When the Ge(OSiH3)3-SiH3 + CH3C(O)OOH reaction in water (Ge–Si bond oxidation, cluster model of SiGe under native oxide) (3 further explicit waters, etchant at 1 mol/L, multistep oxidation) is calculated with r²SCAN-D4/SMD//B3LYP-D4 (remark: this method missed its lab check; the change with temperature is unreliable; ωB97M-V's barriers for Ge and SiGe are far above those from measured etch rates), the log10 of the per-bond transition state theory rate in s⁻¹ at 80 °C in 1 M etchant is 5.8.